Calculated properties

DFT (r2SCAN) gives Al12Pt6Sr (R-3m, rhombohedral) (remark: metallic, and in good metals electrons carry most of the heat) a bulk over shear modulus of 1.81, a longitudinal sound speed of 5.14 km/s, a transverse sound speed of 2.90 km/s, a mean sound speed of 3.23 km/s, a Debye temperature of 372 K and a minimum lattice thermal conductivity of 0.91 W/(m K).
r2SCAN+U gives CaMgMnO4F (C2/c) an electron effective mass of 3.10 m_e.
r2SCAN+U shifted to the HSE06 gap gives Ni2SrRb3F9 (P-3m1, trigonal) an onset of direct absorption at 1 per μm of 6.78 eV, a theoretical onset above band gap of 0.29 eV, an onset of direct absorption at 10 per μm of 6.83 eV, a direct absorption at 589 nm of 0.00 per μm and an efficiency of an ideal solar cell 0.5 μm thick by direct absorption of 0.0 %.
DFT (r2SCAN) predicts that ScCrZn4 (F-43m) has a site moments (Sc) of -0.25 μB, a site moments (Cr) of 3.60 μB and a site moments (Zn) of -0.06 μB.
r2SCAN+rVV10 predicts that GeTeCl (P-1) has an energy above hull of 60 meV/atom, a cohesive energy of 3.08 eV/atom, a density of 4.58 g/cm³ and a formation energy with spin-orbit coupling of -0.453 eV/atom.
r2SCAN+rVV10 predicts that Ta2S8I (I422, tetragonal) has a colour CIELAB (L*) of 62, a colour CIELAB (a*) of -4, a colour CIELAB (b*) of -7 and a colour CIELAB (C*) of 8.
DFT (r2SCAN) gives Bi2O2S (P-3m1, trigonal) an electron mass (in the ab plane) of 0.29 m_e and an electron mass (along c) of 0.37 m_e.
DFT (r2SCAN) predicts that FeMnS3 (P2_1/m, monoclinic) has a gap slope with pressure of 3.9 meV/GPa, a theoretical gap slope with log volume of -0.22 eV, a theoretical least direct gap slope with log volume of -0.48 eV, a log moment slope with log volume of 0.66 and a hydrostatic bulk modulus of 55.5 GPa.
DFT (r2SCAN) gives Dy4B4O11F2 (C2/c, monoclinic) a field gradient Vzz (F) of -2.79 ×10²¹ V/m² and a field gradient's asymmetry (F) of 0.59.
hybrid DFT (HSE06) gives MgAg2Cs3Br9 (P-3m1, trigonal) a theoretical band gap of 0.0 eV.
DFT (r2SCAN) gives FeV2Ge (P2_1/m, monoclinic) a volume of 13 Å³/atom.
r2SCAN+rVV10 gives C18H17N3O2 (P-1, triclinic) an electron density of states mass of 19 m_e, an effective density of conduction states at 300 K of 2.1e+21 per cm³, a distance to the next conduction band of 0.00 eV, a hole mass of 27 m_e, a hole density of states mass of 12 m_e and an effective density of valence states at 300 K of 1e+21 per cm³.
DFT (r2SCAN) predicts that 4H-AlN (P6_3mc, hexagonal) has an elastic constant (C11) of 405 GPa, an elastic constant (C12) of 144 GPa, an elastic constant (C13) of 90.6 GPa, an elastic constant (C33) of 434 GPa and an elastic constant (C44) of 118 GPa.
DFT (r2SCAN) gives ZnCuCoTi (F-43m, cubic) an absorption of a small sphere in water (400 to 700 nm) of 14 μm²/μm³ and an absorption of a small sphere in water (700 to 1350 nm) of 6.1 μm²/μm³.
DFT (r2SCAN) gives In5MnCa (P4/mmm, tetragonal) a mean Bader basin volume (Ca) of 14.3 Å³, a mean Bader basin volume (Mn) of 16.2 Å³ and a mean Bader basin volume (In) of 28.0 Å³.
DFT (r2SCAN) predicts that V2TaSb (P4_2/mmc, tetragonal) has a resistivity times mean free path along worst axis of 37.7 ×10⁻¹⁶ Ω m².
DFT (r2SCAN) gives Ga2IrTi5 (I4/mmm, tetragonal) (remark: metallic, and in good metals electrons carry most of the heat) a bulk over shear modulus of 2.18, a longitudinal sound speed of 5.62 km/s, a transverse sound speed of 3.00 km/s, a mean sound speed of 3.35 km/s, a Debye temperature of 400 K and a minimum lattice thermal conductivity of 1.0 W/(m K).
r2SCAN+rVV10 predicts that Sn5AsTe4 (I4, tetragonal) has an absorption of a small sphere in water (400 to 700 nm) of 8.4 μm²/μm³ and an absorption of a small sphere in water (700 to 1350 nm) of 1.2 μm²/μm³.
DFT (r2SCAN) gives CuSc2Se (Cmcm, orthorhombic) a field gradient Vzz (Cu) of -4.83 ×10²¹ V/m², a field gradient's asymmetry (Cu) of 0.45, a quadrupole coupling size (Cu) of 25.7 MHz, a highest NQR line (Cu) of 13.3 MHz, a field gradient Vzz (Se) of 1.05 ×10²¹ V/m² and a field gradient's asymmetry (Se) of 0.66.
DFT (r2SCAN) predicts that AuFeY2C (P4/mmm, tetragonal) has a plasma frequency of 3.06 eV, a rms Fermi velocity of 4.35 ×10⁵ m/s, a resistivity times mean free path of 24.5 ×10⁻¹⁶ Ω m², a lowest plasma frequency of 2.97 eV, a highest plasma frequency of 3.23 eV and a resistivity times mean free path along best axis of 24.3 ×10⁻¹⁶ Ω m².
r2SCAN+rVV10 gives Zn2SrCs2S4 (C2/m, monoclinic) a formation energy of -1.5 eV/atom.
DFT (r2SCAN) gives Ba6InGe2 (Immm) a volume of 43 Å³/atom.
DFT (r2SCAN) gives Al5CuNi2Ti2 (P4/mbm, tetragonal) a mean Bader basin volume (Ti) of 11.3 Å³, a mean Bader basin volume (Ni) of 23.2 Å³, a mean Bader basin volume (Cu) of 17.4 Å³ and a mean Bader basin volume (Al) of 11.1 Å³.
DFT (r2SCAN) predicts that Ca3PN (Pm-3m, cubic) has a shear modulus of 58.1 GPa, a Young's modulus of 136 GPa, a Poisson ratio of 0.17, a density of 2.64 g/cm³, a hydrostatic bulk modulus of 68.7 GPa and a universal anisotropy index of 0.10.